Calculated properties

## MgZnCd2Se4 [Pc, monoclinic], 2 + 2 superlattice
DFT (PBE) results
mean Mg–neighbor distance (4 nearest neighbors): 2.623 Å
mean Zn–neighbor distance (4 nearest neighbors): 2.517 Å

## In2MgZnSi2N6 [P1, triclinic], 1 + 1 superlattice
r2SCAN meta-GGA results
mean Mg–neighbor distance (4 nearest neighbors): 2.082 Å

## MgZnSe2 [Pmc21, orthorhombic], 1 + 1 superlattice
DFT (PBEsol) results
mean Mg–neighbor distance (4 nearest neighbors): 2.562 Å